DFT results

tetragonal gallium niobate (space group I-4m2, No. 119) by SCAN+rVV10 (remark: doubtful) -> mean electron mass 0.56 electron masses
monoclinic Mg4STe3 (space group Cm, No. 8) by r²SCAN -> energy of formation -1.18 eV per atom